| Compound | Symmetry | Case | Functional | Remark | ν at 50% cumulative κ_L [THz] | Phonon mean free path at 50% cumulative thermal conductivity [nm] |
|---|---|---|---|---|---|---|
| 3C-SiC | F-43m | vacancy on C's site, charge +2, no free-carrier scattering, 1e20 defects/cm³, 300 K, relaxation-time approximation | r2SCAN + T-matrix and Boltzmann transport | this method missed its lab check on dopants that give free carriers; the defect's scattering is probably a little low; may not be converged in the phonon mesh; a lower structure may have been missed; this charge state may not be the stable one | 2.1 | 2600 |